Computed values

We ran r2SCAN+U on alpha-FeSO4 and found that its root-mean-square displacement of Fe along one axis at 0 K is 0.044 angstrom, its root-mean-square displacement of S along one axis at 0 K is 0.040 angstrom and its root-mean-square displacement of O along one axis at 0 K is 0.059 angstrom.